Computed values

DFT (PBE) run on NiAgPt2 (space group No. 123) finished: formation energy per atom = 0.06 eV per atom
PET-MAD-S 1.6 (machine-learned potential) run on rocksalt PbTe finished: formation energy per atom = -0.53 eV per atom [expt.: formation enthalpy -73.2 kJ/mol, or -0.379 eV/atom (B1, 298 K)]
DFT-LDA run on LaCu (space group No. 221) finished: formation energy per atom = -0.05 eV per atom
PBE+U run on EuMnSe2 (space group No. 62) finished: formation energy per atom = -1.42 eV per atom